Calculated properties

RPBE predicts that diffusion of the Al self-interstitial along the Σ5 (310)[001] symmetric tilt grain boundary in θ-CuAl2 (remark: not checked against measurements; the defect's lowest form includes an antisite, and might come apart) has a segregation energy referenced to the identical defect in bulk CuAl2 (negative values favor segregation) of -0.87 eV.